DFT results

Ag12GaSn3 (space group P4/mmm), neutral V(Ag) (site 5 of 5), simulation box of 32 atoms
functional: PBEsol
D(E) averaged from about 0.4 eV below to about 0.4 eV above E_F: 0.318 states/eV per atom

Heusler TaCo2Al, Sr(Ta), 1/8 substitution
functional: PBEsol
D(E) averaged from about 0.4 eV below to about 0.4 eV above E_F: 0.589 states/eV per atom
spin polarization near the Fermi level: 10.90 %
net spin magnetisation per cell: 11.99 μ_B
maximum local spin moment: 0.876 μ_B